tetragonal Ti$_{5}$VNi$_{4}$ (111) surface in P4/m, #83 / r2SCAN / surface energy: 2.16 J m⁻²
tetragonal ThMnSiN in P4/nmm, #129 / r2SCAN / G: 54 GPa / elastic modulus (E): 134 GPa
SrCu3SbO5 in Pmmm / r2SCAN / density: 5.70 g/cm3 / energy above the convex hull of competing phases: 190 meV atom⁻¹ / E$_{coh}$: 4.35 eV atom⁻¹
tetragonal Ca$_{6}$AuO$_{8}$ in I4/mmm, #139 / r2SCAN / ΔH$_{f}$: -2.60 eV atom⁻¹
orthorhombic Cd$_{3}$Be$_{2}$O$_{5}$ in Cmc2$_{1}$, #36 / r2SCAN / ΔH$_{f}$: -1.85 eV atom⁻¹
ZrTi2Co in Pnma / r2SCAN / net magnetic moment μ: 0.00 μ_B/atom
triclinic K$_{2}$ReCl$_{2}$F$_{4}$ in P$\bar{1}$, #2 / r2SCAN+rVV10 / cell volume per atom: 19.3 Å³ per atom
K2CuBi in Cmcm / HSE06 / computed lowest direct bandgap: 1.61 eV / computed E$_{gap}$ with SO coupling: 1.24 eV
tetragonal NbOF in P4/mmm, #123 / r2SCAN (remark: the magnetic order is undecided) / maximum atomic magnetic moment μ$_{max}$: 0.55 μB / saturation magnetic polarisation J$_{s}$: 0.12 T / spin polarization ratio at the Fermi energy (absolute value): 57 % / lowest energy among non-FM spin configurations, referenced to FM: 0.0 meV per magnetic atom
orthorhombic ScCo$_{3}$Ge$_{3}$ in Pnma, #62 / r2SCAN / density: 7.53 g/cm3 / E$_{coh}$: 4.57 eV atom⁻¹ / DOS at the Fermi level: 0.428 per eV per atom
monoclinic Ag$_{2}$MnSe$_{3}$S in P2$_{1}$/c, #14 / r2SCAN+rVV10 / density: 6.16 g/cm3 / energy above the convex hull of competing phases: 45 meV atom⁻¹ / E$_{coh}$: 3.34 eV atom⁻¹ / DOS at the Fermi level: 0.23 per eV per atom
orthorhombic CrMnFeC (011) surface in Pna2$_{1}$, #33 / r2SCAN / surface energy: 2.16 J m⁻²
Zr2Nb4Mn7 in R-3m, (01-18) surface, no spin / PBEsol / WF: 4.06 eV
triclinic MnTi$_{2}$GeO$_{6}$ in P1, #1 / r2SCAN+U / net magnetic moment μ: 0.30 μ_B/atom
Sc2GaB2 in P-3m1 / r2SCAN / cell volume per atom: 14.4 Å³ per atom
triclinic Co$_{2}$As$_{2}$O$_{5}$ in P$\bar{1}$, #2 / r2SCAN+U / ΔH$_{f}$: -1.35 eV atom⁻¹
tetragonal Ti$_{3}$CTe in I4/mcm, #140 / r2SCAN+rVV10 / maximum atomic magnetic moment μ$_{max}$: 0.57 μB / saturation magnetic polarisation J$_{s}$: 0.00 T / spin polarization ratio at the Fermi energy (absolute value): 0.00 % / lowest energy among non-FM spin configurations, referenced to FM: -20 meV per magnetic atom
BaBiPdNbO6 in R3 / HSE06 / computed lowest direct bandgap: 3.01 eV / density: 7.39 g/cm3 / energy above the convex hull of competing phases: 161 meV atom⁻¹
AuMoN in P-31m / r2SCAN / cell volume per atom: 13.0 Å³ per atom
monoclinic HgAlSiSb$_{3}$ in Pm, #6 / r2SCAN+rVV10 / density: 6.18 g/cm3 / energy above the convex hull of competing phases: 48 meV atom⁻¹ / E$_{coh}$: 2.98 eV atom⁻¹ / DOS at the Fermi level: 0.12 per eV per atom
monoclinic SrCaMoO$_{5}$ in P2$_{1}$/c, #14 / r2SCAN / ΔH$_{f}$: -2.82 eV atom⁻¹
monoclinic PdScAlTe$_{5}$ in C2/m, #12, spin polarisation off / r2SCAN+rVV10 / cell volume per atom: 28.9 Å³ per atom
triclinic CoSc$_{2}$VN$_{4}$ in P$\bar{1}$, #2 / r2SCAN / density: 5.37 g/cm3 / energy above the convex hull of competing phases: 99 meV atom⁻¹ / E$_{coh}$: 5.91 eV atom⁻¹
monoclinic Ga$_{3}$Al$_{10}$O$_{17}$ in Cm, #8 / r2SCAN / density: 3.96 g/cm3 / energy above the convex hull of competing phases: 98 meV atom⁻¹ / E$_{coh}$: 5.98 eV atom⁻¹ / DOS at the Fermi level: 0.02 per eV per atom